As1 O5 Ta1 in C2
functional: DFT-r2SCAN
remark: without LO-TO splitting
highest zone-center phonon frequency: 981 cm-1

ordered K0.5Li0.5LuO2 in P-3m1
functional: DFT-HSE06
remark: without LO-TO splitting
highest zone-center phonon frequency: 870 cm-1